Computed values

[MACE-MPA-0+D3(BJ) (machine-learned potential)] alpha-cristobalite SiO2: E − E(P3121) = 11.16 meV per atom
[DFT-PBE] hcp Pb (P63/mmc): lowest optical phonon frequency at Γ (imaginary shown as negative) = 24.51 cm-1
[DFT-PBEsol] tetragonal Ni4PtMn5 (P4/mmm, no. 123): volumetric mass density = 9.484 g cm⁻³, average nearest-neighbor distance ⟨d_NN⟩ = 2.506 Å, a-axis lattice constant = 2.831 Å, lattice parameter c = 15.40 Å, average nearest-neighbor distance at the 12-coordinate Mn site = 2.628 Å
[MACE-MPA-0 (machine-learned potential)] cubic Al2YLaO6 (Fm-3m, no. 225): mean atomic volume = 11 A^3/atom
[PET-OMat-S (machine-learned potential)] In8SeSTe6 (Cmm2), -1.5% uniaxial strain along [010]: mean atomic volume = 32 A^3/atom
[PET-MAD-S 1.6 (machine-learned potential)] orthorhombic ZnGePSb (Pmm2, no. 25): E_form = -0.1 eV atom⁻¹
[TPSS] PbSn (I-4m2): D(E) averaged from about 0.2 eV below to about 0.2 eV above E_F = 0.576 states/eV per atom, mean magnitude of the group velocity on the Fermi surface = 11.73 10⁵ m/s
[DFT-PBE] tetragonal CSi3 (P-4m2, no. 115), at 3 GPa: mean atomic volume = 15 A^3/atom